Simulation summary

r²SCAN+rVV10 with HSE06 band edges gives I4/mmm Sr$_{2}$ZnN$_{2}$(001) deposited on P2$_{1}$/m PbTi$_{3}$O$_{7}$(001) a valence-band edge of the film above that of the substrate of 1.65 eV and a conduction-band edge of the film above that of the substrate of -0.0121 eV.
r²SCAN+rVV10 with HSE06 band edges predicts that Pna2$_{1}$ ZnSiN$_{2}$(100) deposited on Pnma Ca$_{2}$SiO$_{4}$(110) has a valence-band edge of the film above that of the substrate of 1.47 eV and a conduction-band edge of the film above that of the substrate of 0.420 eV.